At the r2SCAN+rVV10 level, low-temperature GeS2 [Fdd2] shows a lowest zone-centre optical mode frequency of 37 1/cm and a highest phonon frequency of 442 1/cm. At the r²SCAN level, Mo2Sb3BO12 [C2/c] shows a magnetic moment per atom of 0.00 μB/atom. At the anisotropic Eliashberg theory in PBEsol, with spin-orbit coupling level, Ca2HgGa [Fm-3m] shows an anisotropic Eliashberg T_c with SOC of 0.6 K. At the Boltzmann equation in PET-MAD, on a structure that the potential relaxed and DFT didn't level, Cs2Zn10P3I13 [Cm] (temperature: 300) shows a coherence fraction κ_C/κ_L at 300 K (MLIP, BTE) of 43 %, a τ_4ph⁻¹/τ_tot⁻¹ for heat-carrying phonons at T = 300 K (machine-learned potential, Boltzmann equation) of 20 % and a cutoff MFP giving half of the total lattice thermal conductivity at 300 K by the BTE with a machine-learned force field of 8.9 nm. According to r2SCAN+rVV10, AcCuSnSe3 [Cmcm] has a mean atomic volume of 25.4 Å³/atom. According to r2SCAN with independent particles and HSE06's gap, at long wavelengths, Ga4Si3O8 [P-1] has an IPA birefringence Δn(0) in the static limit of 0.189 and a static refractive index in the independent-particle approximation of 2.05. According to a thermal average over PBEsol's bands (fitted to HSE06's, with spin-orbit coupling), NaZnP [F-43m] (carriers: holes) has a valence-band conductivity effective mass based on HSE06 bands of 0.726 m0. At the r²SCAN level, SrMg5As4 [P-3m1] shows a mass per unit volume of 3.66 g/cm^3, a ΔE vs. competing phases of 21 meV atom⁻¹ and a cohesive energy of the solid of 3.14 eV/atom. According to r²SCAN, α-HfNI has a separation ΔE between the top valence band and the next lower band at the hole band edge of 0.25 eV, a closest approach in energy of the next band to the lowest conduction band in the vicinity of the CBM of 1.53 eV, a closest approach in energy of the top valence band to the next lower band around the VBM of 0.20 eV and an avg. in-plane m_h* from r2SCAN of 0.32 m0. According to r²SCAN, Ca2Pd2Ga [C2/c] has a mass per unit volume of 5.65 g/cm^3, a ΔE vs. competing phases of -36 meV atom⁻¹, a cohesive energy of the solid of 3.84 eV/atom and a N(E_F) of 0.23 per eV per atom. At the r2SCAN, for the best-conducting or the mean polarisation level, intermetallic YNiPb [Pnma] shows a first plasmon energy E_p (best-conducting or mean polarisation) of 13.95 eV. At the r2SCAN+D3 level, LiNH2 [I-4] shows a theoretical band-gap energy of 4.03 eV. At the DD-RSH-CAM with spin-orbit coupling level, the strontium gallium iodide SrGa2I4 [I4/mmm] shows a theoretical band-gap energy of 2.29 eV. According to r²SCAN, the lithium copper beryllium germanide Li4CuBeGe2 [P-6m2] has a mass per unit volume of 3.43 g/cm^3, a ΔE vs. competing phases of 36 meV atom⁻¹, a cohesive energy of the solid of 3.01 eV/atom and a N(E_F) of 0.14 per eV per atom. According to r2SCAN+rVV10, Pb3Te2I2 [R-3m] has a mean atomic volume of 37.7 Å³/atom. According to r²SCAN, NaIOF2 [Cmcm] has an electronic contribution to the dielectric constant of 3.29, a lowest zone-centre optical mode frequency of -175 1/cm and a max. Gamma-point phonon frequency (incl. LO/TO splitting) of 565 1/cm.